Calculated properties

| Crystal | Space group | Functional | Density of states within about 0.4 eV of the Fermi level [states/eV per atom] |
|---|---|---|---|
| WInO4 | Pmmm, #47 | DFT-r2SCAN | 0.280 |